Calculated properties

Task: estimate the revTPSS result for orthorhombic Hf₂Ni₈As₃P (space group Amm2) (remark: doubtful: it includes the strain energy of another functional's geometry).
Answer: energy of mixing from HfNi4As2 and HfNi4P2 in the P42/mnm structure 3.557 meV/atom